First-principles data

Cs3BrCl2 (P-3m1)
functional: DFT (LDA)
ΔH_mix relative to CsCl (Pm3̄m) and CsBr (Pm3̄m): 7.194 meV per atom